{"formula": "(100) tetragonal Co2Ga2Y surface", "sg": "#139", "case": "8.0 Å thick film", "xc": "HSEsol", "work function [eV]": 4.16}